formula; space group; method; result; experiment
CdZn2Te3; No. 119; PET-OMat-S (machine-learned potential); "average κL at 300 K 6.049 W m⁻¹ K⁻¹; κ_lat ⊥ c at 300 K 6.667 W m⁻¹ K⁻¹; orientation-averaged phonon thermal conductivity at 300 K for isotopically pure material 6.192 W m⁻¹ K⁻¹"; -
wurtzite silicon carbide; -; PET-MAD-S 1.6 (machine-learned potential); "average κL at 300 K 465.1 W m⁻¹ K⁻¹; κ_lat ⊥ c at 300 K 491.2 W m⁻¹ K⁻¹; lattice thermal conductivity parallel to c (300 K) 413.0 W m⁻¹ K⁻¹; orientation-averaged phonon thermal conductivity at 300 K for isotopically pure material 510.6 W m⁻¹ K⁻¹"; "SiC (6H, P63mc): thermal conductivity 5 W/(cm K), or 500 W/(m K) (300 K), thermal conductivity 273 W/(m K) (single crystal, along c, 300 K, semi-insulating); SiC (α, P63mc): thermal conductivity 490 W/(m K) (in the basal plane)"